tetragonal PtPd9Sn2 (P4/mmm, no. 123), bismuth atom occupying a tin lattice site, 1 in 4 by vdW-DF-cx (remark: doubtful: it includes the strain energy of another functional's geometry) -> substitution energy 1.20 eV
Ta2CrB6 (P6/mmm), C substituting for B (site 1 of 2), 1 in 24 by PBEsol -> substitution energy 2.72 eV
trigonal TiPdGe (P31m, no. 157), silicon atom occupying a palladium lattice site, 1 in 9 by PBEsol -> substitution energy 1.45 eV
hexagonal Ca5Ir3O12 (P-62m, no. 189), chlorine atom occupying an oxygen lattice site (4-fold site), 1 in 24 by HSE06 -> substitution energy 0.80 eV
tetragonal PdNiGe (P4/nmm, no. 129), bismuth atom occupying a nickel lattice site, 1 in 8 by r²SCAN+rVV10 -> substitution energy 4.91 eV
monoclinic Ge5Si3C6 (Cm, no. 8), phosphorus atom occupying a germanium lattice site (site 5 of 5), 1 in 20 by r2SCAN -> substitution energy 0.47 eV
rhombohedral Pt2AgSn4 (R-3m, no. 166), gallium atom occupying a tin lattice site (4-fold site), 1 in 16 by r2SCAN -> substitution energy -0.26 eV
Mg2ScSn (P4/mmm), Sb substituting for Sn, 1 in 8 by r2SCAN -> substitution energy -0.12 eV
orthorhombic In3Ga2AlAs6 (Pmm2, no. 25), silicon atom occupying a gallium lattice site, 1 in 4 by r²SCAN+SOC (remark: doubtful) -> substitution energy 1.49 eV
trigonal HfTaNb (P3m1, no. 156), vanadium atom occupying a niobium lattice site, 1 in 9 by MS1 (remark: doubtful: it includes the strain energy of another functional's geometry) -> substitution energy 0.28 eV
CuBiO2 (Immm), S substituting for O, 1 in 16 by r²SCAN+rVV10 -> substitution energy 2.16 eV
tetragonal NiCo2Se4 (I4_1/amd, no. 141), sulfur atom occupying a selenium lattice site, 1 in 16 by r2SCAN -> substitution energy -0.28 eV
delta-Al3Ni2 (P-3m1), Li substituting for Al (6-fold site), 1 in 18 by AM05 (remark: doubtful: it includes the strain energy of another functional's geometry) -> substitution energy 1.56 eV
orthorhombic NbPt2 (Immm, no. 71), gallium atom occupying a platinum lattice site, 1 in 18 by r²SCAN+SOC (remark: doubtful: it includes the strain energy of another functional's geometry) -> substitution energy 0.34 eV
tetragonal TiPt8 (I4/mmm, no. 139), lutetium atom occupying a platinum lattice site (next to 10 Pt and 2 Ti), 1 in 24 by PBEsol (remark: doubtful) -> substitution energy -2.39 eV
CdAs2 (I4122), Bi substituting for As, 1 in 16 by PBEsol -> substitution energy 0.39 eV